DFT results

Cu4BiO3 in Cc; r2SCAN+rVV10; E_form: -0.67 eV atom⁻¹
GaGeF7 in C2, non-spin-polarized; r2SCAN+U+rVV10; V/N: 10.9 Å^3/atom